r2SCAN+U gives BaMn2O5Tb (P4/nmm) a bulk modulus K of 131 GPa.
r²SCAN gives Au2Ca3Sn3 (Cmcm) an unscreened Drude plasma frequency ħω_p of 3.42 eV, a smallest principal Drude plasma energy ħω_p of 2.80 eV, a lowest bulk plasmon energy of 12.14 eV, a fraction of incident sunlight absorbed by an opaque specimen of 49 %, a visible transmittance T_vis at a film thickness of 10 nm of 23 % and a spectral width of the indefinite-permittivity range of 0.00 eV.
r2SCAN+U predicts that AcNp2O8 (Cm) has a computed direct band gap of 1.42 eV and a computed band-gap energy (incl. SOC) of 1.03 eV.
r²SCAN predicts that AlSr2Zn3 (Cm) has an average volume per atom of 24.1 A^3/atom.
r2SCAN+rVV10 gives Pu2SbTe (P4/mmm) an average QTAIM atomic volume of Pu of 23.8 Å^3, an average QTAIM atomic volume of Sb of 39.6 Å^3 and an average QTAIM atomic volume of Te of 38.1 Å^3.
r²SCAN predicts that Ti2MoPt (P4/mmm) has a reflectance trough wavelength of 410 nm and a R at the reflectance dip of 52 %.
r2SCAN+rVV10 gives Br8Ca3Ge (R-3m) a m_e* (∥ ab) of 0.55 m_e and a m_e*[001] of 1.6 m_e.
r2SCAN+rVV10 gives Se4TeZr (P2/m) a hole effective mass at 3° from the normal to the ab plane of 0.11 m_e, a hole effective mass at 3 degrees from the crystallographic a direction of 0.69 m_e and a hole eff. mass (b direction) of 0.72 m_e.
r2SCAN+rVV10 gives Cl6CsGeIn (P312) an E_form of -1.48 eV per atom.
r2SCAN+U gives NpO4Tl2 (I4/mmm) a shortest Np–O distance of 1.88 angstrom and a shortest Tl–O distance of 2.98 angstrom.
r²SCAN gives Mn5Pd6Zn (Immm) a maximum integrated spin magnetization within an atomic sphere of 4.13 Bohr magnetons.
r²SCAN gives Ga4NiSr (Cmcm) a 400–700 nm absorption cross section per volume of a sphere in water in the small-particle limit of 15 μm²/μm³ and a 700–1350 nm absorption cross section per volume of a sphere in water in the small-particle limit of 3.4 μm²/μm³.